Calculated properties

Compound	Space group	Case	expt.	Theory	Remark	Static dielectric constant
Cs2Mg2PAs	P4mm, #99	-	-	DFT-PBEsol	doubtful	12
ilmenite-type calcium tin oxide	-	under biaxial strain of -2% in the (0001) plane	unstrained CaSnO3 (Pnma): static permittivity = 14 (ceramic)	DFT-PBEsol	-	11
RbNaAuBi	Ama2, #40	-	-	DFT-r2SCAN	doubtful	17
LaYMo2N6	Pm, #6	[001] axis strained uniaxially by +2.4%	-	DFT-PBEsol	doubtful	25